Within TASK, N on Si's site near the interface of SiO2 on Si0.75Ge0.25(001) strained to Si (Si0.75Ge0.25 side of interface 1, d = 3.8 Å) (remark: one site in one model; one charge is only metastable; the same calculation in HSE06 missed its lab check) is found to have an energy of the +1/0 transition level relative to the valence-band edge of Si0.75Ge0.25 of -0.68 eV.